DFT results

Ti4Bi2NaCsO12 (Amm2), biaxial ε_∥ = -1.5%, (001) plane by HSE06 => computed direct band gap 4.143 eV, strain-induced change in total energy 3.994 meV atom⁻¹, direction-averaged in-plane stress σ_ip (positive for tension) -2.894 GPa
Be3Pb3S2Se4 (Cm), uniaxial strain ∥ [010]: -1.5% by TASK => computed direct band gap 2.593 eV